Simulation summary

Ru-Ti compound RuTi (Pm-3m), Ta impurity, rich limits set by the pure elements or spontaneous vacancies, ignoring other compounds
functional: r2SCAN meta-GGA
remark: this method missed its lab check
equilibrium activation energy of diffusion by Ti vacancies, from its most stable site (Ru-rich): 5.40 eV
equilibrium activation energy of diffusion by Ti vacancies, from its most stable site (Ti-rich): 7.25 eV

Si (Fd-3m), substitutional V on the Si site at the 90° Shockley partial dislocation, Burgers vector 1/6⟨112⟩, line along ⟨110⟩, glide plane (111), core structure: glide set, with the single-period reconstruction, one defect per 15.4 Å of line
functional: r2SCAN meta-GGA
distance from V to its nearest atom (in the bulk, charge -1): 2.43 Å
Löwdin charge of V (in the bulk, charge -1): 0.72 e
Hirshfeld moment of V (in the bulk, charge -1): 1.90 μB

polar orthorhombic (Pca21) HfO2 with Sc on 6.25% of the cation sites and compensating vacancies on 1.56% of the O sites, clamped to the polar phase's (001) plane at -2% biaxial strain, in its own lowest orientation, one quasi-random Hf30Sc2O63 cell
functional: DFT (PBEsol)
remark: not checked against measurements
shortest edge of the pseudocubic cell: 4.917 Å
middle edge of the pseudocubic cell: 5.117 Å
longest edge of the pseudocubic cell: 5.244 Å

amorphous indium gallium zinc oxide with an atomic ratio of In:Ga:Zn = 1:4:1, Zn atom (bonded to 5 O at 1.94 to 2.23 Å), defect-free, quenched sample 6
functional: r2SCAN meta-GGA
remark: such values missed their lab check; a learned potential made the glass
quadrupole coupling C_Q of ⁶⁷Zn: 13.0 MHz
field-gradient asymmetry η: 0.54

amorphous indium zinc oxide with an atomic In:Zn ratio of 1:3, Zn atom (bonded to 4 O; 3.87 Å from the defect) at an O vacancy (charge 0; the missing O was bonded to 2 In and 1 Zn; nearest metals In at 2.0 Å, In at 2.1 Å, Zn at 2.6 Å, Zn at 2.8 Å and Zn at 3.4 Å)
functional: HSE06 on r²SCAN geometries
remark: such values missed their lab check; a learned potential made the glass; it may ionize in a larger cell
quadrupole coupling C_Q of ⁶⁷Zn: -39.1 MHz

α-cristobalite SiO2(101) surface with 2.4 OSi(CH3)3 and 2.4 OH groups per nm², O atom (in Cl2OS; bonded to S, and to Si of the surface) of reacted SOCl2 (turned into CH3Cl2OS (with CH3 from the slab, on Si)), coverage 0.61 per nm²
functional: PBEsol ΔSCF on r²SCAN+rVV10 geometries
remark: not checked against measurements; one of several forms of this termination; other products may be lower
core-level O 1s binding-energy shift (relative to O bonded to S in gaseous SOCl2): -2.59 eV

CH3CH(CH2)CH3_ads → CH3C(CH2)CH3_ads + H_ads on aluminum-terminated NiAl(100)
functional: r²SCAN+rVV10//rev-vdW-DF2
remark: the same calculation in rev-vdW-DF2 missed its lab check; the barrier may be too low, as DFT didn't follow the whole path
activation barrier from the adsorbed reactant: 0.78 eV

amorphous indium gallium zinc oxide with an atomic ratio of In:Ga:Zn = 2:1:3, O atom (bonded to 4 In; 4.00 Å from the defect) at an O vacancy (charge 0; the missing O was bonded to 3 In and 1 Zn; nearest metals In at 1.9 Å, Zn at 2.3 Å, In at 2.4 Å, In at 2.5 Å and Zn at 2.8 Å)
functional: LAK on r²SCAN geometries
remark: such values missed their lab check; a learned potential made the glass; it may ionize in a larger cell
quadrupole coupling C_Q of ¹⁷O: -1.91 MHz

hydrolytic cleavage of the cadmium–selenium bond of the CdSe model compound Cd(OH)(H2O)2-SeH by H3O⁺ in aqueous acid, 3 further explicit waters, etchant at 1 mol/L, hydrolysis
functional: PBE0-D3(BJ)/SMD//B3LYP-D4
remark: this method missed its lab check; includes the metal's uptake of water; the metal may hold too few waters
Gibbs energy of the reactant complex relative to the separated reactants (25 °C): -44.8 kJ/mol
Gibbs energy of the product complex relative to the separated reactants (25 °C): -2.8 kJ/mol

monoclinic ZrO2 (P21/c), Cl substitutional on O adjacent to a missing O atom, charge +2, spin 1/2, on the O site with 3 Zr at a mean 2.09 Å and the O site with 3 Zr at a mean 2.09 Å, about C1 symmetry, nucleus: Cl with 4 Zr at 2.43 to 3.01 Å and 4 O at 2.70 to 2.77 Å, part of the defect, 3.88 Å from the atom with the most spin
functional: HSE06 hybrid DFT
remark: the isotropic part lacks core polarization; in a test radical the isotropic part was over 25% off the all-electron value
isotropic ³⁵Cl hyperfine coupling a: 37.1 MHz
axial ³⁵Cl hyperfine coupling b (A∥ = a + 2b): 3.66 MHz

tetragonal SrTiO3 (I4/mcm), Os on Ti's site, charge +3, spin 1/2, about C1 symmetry, nucleus: O with 1 Os at 1.89 Å, 1 Ti at 2.12 Å and 2 Sr at 2.76 to 2.82 Å, 1.89 Å from the atom with the most spin, mean of 2 alike
functional: r²SCAN on HSE06 geometries
remark: some of the distortion may be the host's own; in a test radical the isotropic part was over 25% off the all-electron value
isotropic ¹⁷O hyperfine coupling a: -10.1 MHz
axial ¹⁷O hyperfine coupling b (A∥ = a + 2b): -14.6 MHz

regular arsenic-arsenic bond near the interface of Al2O3 with the arsenic-terminated (001) face of GaAs, 1.0 Å into the GaAs from interface 1, the upper As-terminated (001) face of GaAs against Al2O3, total charge 0, reaction: among the atoms of As-As + HF, a step that breaks As-H and forms As-H
functional: RPBE
remark: one path at one site in one model; not checked against measurements
energy of the initial state relative to the neutral site alone and HF in the gas: -1.19 eV
energy of the final state relative to the neutral site alone and HF in the gas: -0.70 eV

homogeneous gas reaction Sn(CH3)4 + GeH2 → Sn(GeH2CH3)(CH3)3 (bond insertion)
functional: ωB97M-V//ωB97X-D3(BJ)
Eckart tunneling factor at the highest transition state (100 °C): 1
Eckart tunneling factor at the highest transition state (200 °C): 1
Eckart tunneling factor at the highest transition state (300 °C): 1
Eckart tunneling factor at the highest transition state (400 °C): 1

InAlP2 (space group P-4m2) with 12.5% of the Al atoms replaced by Si (1.4×10²¹ cm⁻³), ordered alloy, periodic array of neutral dopants, at the undoped r2SCAN lattice, no spin-orbit coupling
functional: TASK on r²SCAN geometries
remark: not checked against measurements
shift of the valence band edge on doping (aligned at the host's cores): -0.054 eV
spectral weight kept by the valence band edge: 99 %
share of the valence band edge on Si: 0.6 %
shift of the conduction band edge on doping (aligned at the host's cores): -0.150 eV
spectral weight kept by the conduction band edge: 95 %
share of the conduction band edge on Si: 6.3 %

amorphous gallium zinc oxide with an atomic Ga:Zn ratio of 1:5, O atom (bonded to 2 Ga and 1 Zn; 3.05 Å from the defect) at an O vacancy holding one H (charge +1; as H on metal; the missing O was bonded to 1 Ga and 3 Zn; nearest metals Ga at 1.8 Å, Zn at 2.0 Å, Zn at 2.5 Å, Zn at 2.7 Å and Ga at 3.2 Å)
functional: LAK on r²SCAN geometries
remark: such values missed their lab check; a learned potential made the glass
quadrupole coupling C_Q of ¹⁷O: 4.38 MHz

adsorbed Nb monomer on the clean (001) surface of beta-Mo2N
functional: transition-state theory on RPBE with rev-vdW-DF2's prefactor
remark: the same calculation in r2SCAN+rVV10 missed its lab check on barriers; the adatom is metastable, as it's lower once it enters or rearranges the surface
rate per path of hopping in the easiest direction (25 °C): 290 s⁻¹
rate per path of hopping in the easiest direction (100 °C): 29000 s⁻¹
rate per path of hopping in the easiest direction (250 °C): 5.6e+06 s⁻¹
rate per path of hopping in the easiest direction (400 °C): 1e+08 s⁻¹

4H-SiC (P63mc), P substitutional on C adjacent to a vanadium substitutional on Si, 4H polytype, charge 0, spin 1, on the quasi-cubic site of C and the quasi-cubic site of Si, about C3v symmetry, nucleus: V with 4 C at 1.99 to 2.47 Å and 1 P at 2.28 Å, part of the defect and with the most spin
functional: DD-PBE0 on HSE06 geometries
remark: not checked against measurements
quadrupole coupling eQVzz/h of ⁵¹V: 0.82 MHz

an extra Au atom in amorphous TaN, relaxed from the largest voids, mean over sites
functional: PBEsol on r²SCAN geometries
remark: the same calculation in r2SCAN missed its lab check; a learned potential made the glass; an estimate, as the glass settled further at some sites; a lower path may be missing; single hops understate the barrier to diffusion
solution energy at the easiest hop's saddle (against bulk Au): 3.79 eV

gaseous Rh(iPr-amd)(CO)2, name: dicarbonyl(N,N'-diisopropylacetamidinato)rhodium
functional: binary-encounter-Bethe (BEB) theory on G0W0 levels//ωB97X-D3(BJ)
remark: not checked against measurements
peak total electron-impact ionization cross section: 40.0 Å²
electron energy at the peak of the ionization cross section: 77 eV

bare TiN(100) surface, Ga atom (in C2H6Ga; bonded to 2 C, and to N and Ti of the surface) of the adsorbed product of the step GaMe3 → GaMe2* + Me*, coverage 0.86 per nm²
functional: r²SCAN+rVV10
remark: the program warned about the relaxation's electronic state; the product may have lower forms
bond length Ga-C: 2.03 Å
bond length Ga-N (to the surface): 2.14 Å
bond length Ga-Ti (to the surface): 2.60 Å
height above the adsorbate-free surface's top heavy atom: 2.0 Å

monoclinic HfO2, Ta substitutional on Hf adjacent to a H interstitial, charge -1, spin 1/2, about C1 symmetry, nucleus: Ta with 1 H at 1.79 Å and 7 O at 2.07 to 2.31 Å, part of the defect and with the most spin
functional: PBEsol on HSE06 geometries
net spin on the atom (in its Voronoi cell): 0.569 electrons

Co (Fm-3m), atomic F adsorbate on the (111)-oriented surface, unreconstructed, with the B step (close-packed, with a triangular microfacet), on the vicinal (332) surface with terraces 11.3 Å wide, one F per 7.3 Å of step
functional: DFT (PBEsol)
remark: the same calculation in r2SCAN+rVV10 missed its lab check
binding energy to the step (from its best terrace site to its best step site, positive if it gathers at steps): 0.53 eV
change in the step energy per length (on moving the F from the terrace to the step): -73 meV/Å
log10 of the ratio of its best step site's occupancy to its best terrace site's (dilute Boltzmann estimate at 25 °C): 9.0
log10 of the ratio of its best step site's occupancy to its best terrace site's (dilute Boltzmann estimate at 200 °C): 5.7
log10 of the ratio of its best step site's occupancy to its best terrace site's (dilute Boltzmann estimate at 400 °C): 4.0

InP (indium phosphide), Ag substitutional on In, net spin 2 μB at charge 0 and 1 μB at charge -1
functional: DD-r²SCAN
mass-weighted displacement ΔQ between the charge states (0/-1): 2.20 amu^½ Å
largest displacement of an atom between the charge states (0/-1): 0.07 Å

a parallel bilayer of CdI2-type ZnBr2 in AbC AbC stacking, sites lettered from the bottom, anions in capitals
functional: rev-vdW-DF2
remark: not checked against measurements
interlayer shear mode of rigid layers: 13.6 cm-1
interlayer breathing mode of rigid layers: 28.0 cm-1

elementary step Pt(CH3)2(CO)* + * → Pt(CH3)(CO)* + CH3* on Pt(111)
functional: r²SCAN+rVV10//rev-vdW-DF2
remark: the same calculation in rev-vdW-DF2 missed its lab check
activation barrier from the adsorbed reactant: 0.47 eV

C (Fd-3m), substitutional Ir, net spin 1 μB at charge 0 and 0 μB at charge -1
functional: HISS
remark: such values missed their lab check
vertical emission energy if radiative (electron capture at charge 0): 1.00 eV
vertical photoionization energy (electron release from charge -1): 1.52 eV
vertical emission energy if radiative (hole capture at charge -1): 4.50 eV
vertical photoionization energy (hole release from charge 0): 5.02 eV

Ir monomer at an A step (square microfacet) on Au(111)
functional: r²SCAN+rVV10
remark: this method missed its lab check on metal adatoms; one such structure, met by chance
adsorption energy from the free atom, once it has entered or rearranged the surface: -5.984 eV

surface step CpAlH2(a) → CpAlH(a) + H(a) on a RuAl(110) slab terminated by both Al and Ru
functional: rev-vdW-DF2
remark: this method missed its lab check; an adsorbate's ring lies on the surface, and has nearly left its metal; the top lies below the separated reactants or products
activation barrier from the adsorbed reactant: 0.03 eV

the aqueous equilibrium [FeBr(H2O)5]²⁺ + Br⁻ ⇌ [FeBr2(H2O)4]⁺ + H2O
functional: r²SCAN-D4/SMD//B3LYP-D4 with no outer waters
remark: the same calculation in ωB97M-V/SMD missed its lab check; the method's mean absolute error on like measurements is 10.1 log units
log10 of the binding constant at 25 °C: 10.8

V_N with O added near the fully strained Al0.25Ga0.75N/GaN(0001) interface, 1.0 Å into the Al0.25Ga0.75N from interface 1, the Ga face, (0001), of GaN against Al0.25Ga0.75N
functional: r2SCAN meta-GGA
remark: one site in one model; shallow levels aren't counted
stable charge across the gap of GaN: 1 e

amorphous Si3N4 with 4.3 F and 4.3 NH per nm², etch step (*N)SiF3 + Cl(g) → *N• + SiClF3(g) (Cl• breaking the last Si-N back bond, from the Si side; once the site has reacted with 2 HF), at a site where one Si atom starts bonded to F at 1.57, F at 1.58, F at 1.58, N at 1.67 Å, 1.16 nm² cell
functional: transition-state theory on RPBE//r²SCAN+rVV10
remark: r2SCAN+rVV10 missed its lab check on barriers; a higher saddle may lie on the way; its edge-sharing tetrahedra may be unusually reactive; one patch of a glass that a learned potential made; one site of one small amorphous model; semilocal DFT tends to lower or remove radicals' barriers; the surface is metastable, as it has a lower form; without the halogen atom's spin-orbit coupling
log10 of the rate of crossing the barrier in s⁻¹ (from the gas at 1 Torr, per free site, 600 °C): 4.0

Si2H6* dissociation to SiH3SiH2* + H* on I/Mo(321) with 6.3 I atoms/nm², 1.11 nm² cell
functional: rev-vdW-DF2
remark: this method missed its lab check on clean surfaces' barriers; the layer rearranges into a higher form than its reference, and a lower one may exist; the saddle is mainly another motion than the bond's breaking
energy of the transition state relative to the gas-phase reactant: -1.52 eV